Calculated properties

an orthorhombic Ca2MgO3(001) slab (No. 71) (9.8 Å film) was studied in DFT (PBEsol), where its surface energy γ equals 1.5 J/m^2. Within DFT (PBEsol), orthorhombic BaSrCdAs2 (No. 36) is found to have a ΔE_f of -1.0 eV per atom.